gaseous TeS2, name: tellurium disulfide by binary-encounter-Bethe (BEB) theory on Hartree-Fock orbitals with an ωB97M-V threshold (remark: not checked against measurements) → total EI cross section (10 eV) 0.202 Å²
gaseous RhOI2, name: diiodooxorhodium by binary-encounter-Bethe (BEB) theory on G0W0 levels//ωB97X-D3(BJ) (remark: not checked against measurements) → total EI cross section (10 eV) 0.127 Å², total EI cross section (12 eV) 1.53 Å², total EI cross section (15 eV) 4.34 Å², total EI cross section (20 eV) 8.38 Å², total EI cross section (30 eV) 13.4 Å², total EI cross section (50 eV) 16.8 Å²
gaseous SbH, name: antimony monohydride by binary-encounter-Bethe (BEB) theory on G0W0 levels//ωB97X-D3(BJ) (remark: not checked against measurements) → total EI cross section (10 eV) 0.362 Å², total EI cross section (12 eV) 1.12 Å², total EI cross section (15 eV) 2.31 Å², total EI cross section (20 eV) 3.77 Å², total EI cross section (30 eV) 5.30 Å², total EI cross section (50 eV) 5.83 Å²
gaseous GaMeBr, name: bromo(methyl)gallium by binary-encounter-Bethe (BEB) theory on G0W0 levels//ωB97X-D3(BJ) (remark: not checked against measurements) → total EI cross section (10 eV) 0.248 Å², total EI cross section (12 eV) 1.04 Å², total EI cross section (15 eV) 2.64 Å², total EI cross section (20 eV) 5.35 Å², total EI cross section (30 eV) 8.56 Å², total EI cross section (50 eV) 10.8 Å²
gaseous SbMe2(OiPr), name: isopropoxodimethylantimony by binary-encounter-Bethe (BEB) theory on G0W0 levels//ωB97X-D3(BJ) (remark: not checked against measurements) → total EI cross section (10 eV) 0.307 Å², total EI cross section (12 eV) 1.17 Å², total EI cross section (15 eV) 3.37 Å², total EI cross section (20 eV) 8.45 Å², total EI cross section (30 eV) 15.5 Å², total EI cross section (50 eV) 21.0 Å²
gaseous BCl(OEt), name: chloro(ethoxo)boron by binary-encounter-Bethe (BEB) theory on G0W0 levels//ωB97X-D3(BJ) (remark: not checked against measurements) → total EI cross section (10 eV) 0.158 Å², total EI cross section (12 eV) 0.376 Å², total EI cross section (15 eV) 1.44 Å², total EI cross section (20 eV) 4.14 Å², total EI cross section (30 eV) 8.17 Å², total EI cross section (50 eV) 11.6 Å²
gaseous Ti(SH)3, name: tris(sulfanyl)titanium by binary-encounter-Bethe (BEB) theory on Hartree-Fock orbitals with an ωB97M-V threshold (remark: not checked against measurements; its ionization threshold is unsure) → total EI cross section (10 eV) 0.159 Å², total EI cross section (12 eV) 1.01 Å², total EI cross section (15 eV) 3.32 Å²
gaseous Si(SiH3)Cl, name: chloro(silyl)silicon by binary-encounter-Bethe (BEB) theory on G0W0 levels//ωB97X-D3(BJ) (remark: not checked against measurements) → total EI cross section (10 eV) 0.359 Å², total EI cross section (12 eV) 0.908 Å², total EI cross section (15 eV) 2.81 Å², total EI cross section (20 eV) 5.99 Å², total EI cross section (30 eV) 9.84 Å², total EI cross section (50 eV) 12.1 Å²
gaseous PtBr2(CO), name: dibromo(carbonyl)platinum by binary-encounter-Bethe (BEB) theory on G0W0 levels//ωB97X-D3(BJ) (remark: not checked against measurements) → total EI cross section (10 eV) 0.0895 Å², total EI cross section (12 eV) 1.11 Å², total EI cross section (15 eV) 3.68 Å², total EI cross section (20 eV) 7.60 Å², total EI cross section (30 eV) 12.8 Å², total EI cross section (50 eV) 16.7 Å²
gaseous SnHCl2, name: dichlorohydridotin by binary-encounter-Bethe (BEB) theory on G0W0 levels//ωB97X-D3(BJ) (remark: not checked against measurements) → total EI cross section (10 eV) 0.0595 Å², total EI cross section (12 eV) 0.339 Å², total EI cross section (15 eV) 2.13 Å², total EI cross section (20 eV) 5.13 Å², total EI cross section (30 eV) 8.81 Å², total EI cross section (50 eV) 11.3 Å²
gaseous ZrF3, name: zirconium trifluoride by binary-encounter-Bethe (BEB) theory on G0W0 levels//ωB97X-D3(BJ) (remark: not checked against measurements) → total EI cross section (10 eV) 0.235 Å², total EI cross section (12 eV) 0.458 Å², total EI cross section (15 eV) 0.737 Å², total EI cross section (20 eV) 2.14 Å², total EI cross section (30 eV) 4.34 Å², total EI cross section (50 eV) 6.55 Å²
gaseous InMe2(OMe), name: methoxodimethylindium by binary-encounter-Bethe (BEB) theory on G0W0 levels//ωB97X-D3(BJ) (remark: not checked against measurements) → total EI cross section (10 eV) 0.121 Å², total EI cross section (12 eV) 0.822 Å², total EI cross section (15 eV) 2.33 Å², total EI cross section (20 eV) 5.83 Å², total EI cross section (30 eV) 10.8 Å², total EI cross section (50 eV) 15.1 Å²
gaseous MoMeF4, name: tetrafluoro(methyl)molybdenum by binary-encounter-Bethe (BEB) theory on G0W0 levels//ωB97X-D3(BJ) (remark: not checked against measurements) → total EI cross section (10 eV) 0.00832 Å², total EI cross section (12 eV) 0.0866 Å², total EI cross section (15 eV) 0.443 Å², total EI cross section (20 eV) 2.47 Å², total EI cross section (30 eV) 6.22 Å², total EI cross section (50 eV) 9.97 Å²
gaseous AsMe2(SiMe3), name: dimethyl(trimethylsilyl)arsine by binary-encounter-Bethe (BEB) theory on G0W0 levels//ωB97X-D3(BJ) (remark: not checked against measurements) → total EI cross section (10 eV) 0.568 Å², total EI cross section (12 eV) 1.78 Å², total EI cross section (15 eV) 4.47 Å², total EI cross section (20 eV) 10.5 Å², total EI cross section (30 eV) 18.4 Å², total EI cross section (50 eV) 23.9 Å²
gaseous WClBr2, name: dibromochlorotungsten by binary-encounter-Bethe (BEB) theory on G0W0 levels//ωB97X-D3(BJ) (remark: not checked against measurements) → total EI cross section (10 eV) 0.314 Å², total EI cross section (12 eV) 1.01 Å², total EI cross section (15 eV) 3.88 Å², total EI cross section (20 eV) 8.36 Å², total EI cross section (30 eV) 13.6 Å², total EI cross section (50 eV) 17.1 Å²
gaseous H2NO, name: aminoxyl radical by binary-encounter-Bethe (BEB) theory on G0W0 levels//ωB97X-D3(BJ) (remark: not checked against measurements) → total EI cross section (10 eV) 0.0174 Å², total EI cross section (12 eV) 0.163 Å², total EI cross section (15 eV) 0.529 Å², total EI cross section (20 eV) 1.26 Å², total EI cross section (30 eV) 2.56 Å², total EI cross section (50 eV) 3.86 Å²